* aqueous conversion of [Co(NH3)6]²⁺ (octahedral, quartet) to [Co(NH3)6]²⁺ (octahedral, doublet): ωB97M-V/SMD//B3LYP-D4 with 12 explicit outer waters and a learned potential's vibrations (remark: not checked against measurements; unsure by about 10 kJ/mol; a structure keeps a stray imaginary mode) standard Gibbs energy change (ΔG°, 25 °C) 13.0 kJ/mol
* beta-gallium oxide [C2/m], Be$_{Ga}$–Al$_{Ga}$ center, charge +1, spin 1, on the Ga site with 4 O at a mean 1.84 Å and the Ga site with 6 O at a mean 2.00 Å, about C1 symmetry, nucleus: Al with 6 O at 1.89 to 2.00 Å, part of the defect, 4.58 Å from the atom with the most spin: PBEsol on HSE06 geometries aluminum-27 nuclear quadrupole coupling eQV_zz/h 2.21 MHz, net unpaired spin inside the atomic Voronoi polyhedron 0.000 electrons
* cubic silicon carbide [F$\bar{4}$3m], Si-site As impurity at the Lomer edge dislocation with C core, Burgers vector 1/2⟨110⟩, line along ⟨110⟩, glide plane (001), core structure: 5/7 ring, one defect per 12.3 Å of line: HSE06 on r2SCAN geometries (remark: the same calculation in r2SCAN missed its lab check in Si; the crystal between the cell's cores is strongly sheared) E$_{b}$ to the dislocation (E$_{b}$ > 0 attractive), E$_{F}$ − E$_{VBM}$ = 0.34 eV 0.08 eV, E$_{b}$ to the dislocation (E$_{b}$ > 0 attractive), E$_{F}$ − E$_{VBM}$ = 2.18 eV 0.08 eV
* ZnSe [F-43m], cleavage on the (111) plane, cut between atomic planes 2.45 Å apart, with Zn outermost on one side and Se on the other: r²SCAN (remark: on a k-mesh that may miss the band edges) calculated bandgap at a rigid opening displacement of 0.15 Å 1.75 eV, calculated bandgap at a rigid opening displacement of 0.3 Å 1.56 eV, calculated bandgap at a rigid opening displacement of 0.45 Å 1.30 eV, calculated bandgap at a rigid opening displacement of 0.6 Å 1.02 eV, calculated bandgap at a rigid opening displacement of 0.8 Å 0.64 eV, calculated bandgap at a rigid opening displacement of 1.05 Å 0.19 eV
* Sb/Ru(0001) (single adatom, 1 ML H in fcc hollows): transition-state theory on RPBE (remark: the same calculation in r2SCAN+rVV10 missed its lab check on barriers; the prefactor is assumed, and may be tenfold off) adatom hop rate per path along the easy diffusion direction at 25 °C 2.2e-05 s⁻¹, adatom hop rate per path along the easy diffusion direction at 100 °C 0.090 s⁻¹, adatom hop rate per path along the easy diffusion direction at 250 °C 1200 s⁻¹, adatom hop rate per path along the easy diffusion direction at 400 °C 260000 s⁻¹
* the gas-phase abstraction SiH2Cl2 + GeH3 → SiH2Cl + GeH3Cl: ωB97M-V//ωB97X-D3(BJ) enthalpy change of the reaction at 298 K 60.5 kJ/mol, reaction Gibbs free energy (T = 100 °C, p = 1 bar) 56.9 kJ/mol, reaction Gibbs free energy (T = 200 °C, p = 1 bar) 56.0 kJ/mol, reaction Gibbs free energy (T = 300 °C, p = 1 bar) 55.1 kJ/mol, reaction Gibbs free energy (T = 400 °C, p = 1 bar) 54.1 kJ/mol
* reaction ZrI$_{2}$* + H* → ZrI* + HI* on Al-terminated D023-ZrAl$_{3}$(110): rev-vdW-DF2 (remark: this method puts whole depositions too far uphill) reaction energy E$_{rxn}$, non-interacting separate adsorbates 1.98 eV
* aqueous Si-N scission with the H$_{3}$PO$_{4}$/H$_{3}$O⁺ pair as the etchant (Si(CH$_{2}$SiH$_{3}$)(OH)$_{2}$-NHSiH$_{3}$ cluster for SiCN), 3 extra explicit H2O, [preassociated etchant] = 1 M, associative mechanism: ωB97M-V/SMD//B3LYP-D4 (remark: this method missed its lab check; ωB97M-V's Si-N barriers are far below those from measured etch rates) activation free energy at 25 °C (largest rise from the reactants or any earlier minimum) 43.8 kJ/mol, log10 of the Eyring rate constant per bond (s⁻¹) at 25 °C and 1 M preassociated etchant 5.1
* theta-alumina, V$_{O}$–V$_{O}$ center, charge -1, spin 1/2, on the O site with 3 Al at a mean 1.83 Å and the O site with 3 Al at a mean 1.79 Å, about C1 symmetry, nucleus: O with 3 Al at 1.79 to 1.87 Å, 4.2 Å from the atom with the most spin: PBEsol on HSE06 geometries ¹⁷O A$_{iso}$ -41.4 MHz, uniaxial hyperfine constant b of the oxygen-17 nucleus (A∥ = a + 2b) -2.23 MHz, ¹⁷O NQCC 2.37 MHz, net unpaired spin inside the atomic Voronoi polyhedron 0.021 electrons
* gas-phase ionizing electron–ZnCl(NC$_{4}$H$_{8}$) collision yielding ZnCl + NC$_{4}$H$_{8}$⁺ + 2e (fragment ion rearranged), ligand: pyrrolidino: CCSD(T)//ωB97X-D3(BJ) (remark: not checked against measurements) 0 K thermochemical threshold energy 8.30 eV
* baddeleyite (zirconia), C$_{O}$–Al$_{Zr}$ center, charge +2, spin 1/2, on the O site with 3 Zr at a mean 2.09 Å, about C1 symmetry, nucleus: Zr with 6 O at 2.02 to 2.29 Å and 1 C at 2.63 Å, 2.63 Å from the atom with the most spin: PBEsol on HSE06 geometries C$_{Q}$(⁹¹Zr) 50.2 MHz, net unpaired spin inside the atomic Voronoi polyhedron 0.129 electrons
* product complex of the gas-phase protolysis RuCp2 + CH3C(O)OH → Ru(CH3C(O)O)Cp + CpH, 2S+1 = 1: ωB97X-D3(BJ) scissile Ru–C bond distance 2.17 Å, MBO of the Ru–C bond that breaks in the reaction 1.27, scissile H–O bond distance 4.87 Å, MBO of the H–O bond that breaks in the reaction 0.00, Ru-O internuclear distance for the bond formed in going from reactants to products 2.15 Å, Mayer bond order of the new Ru–O bond made by the reaction 0.88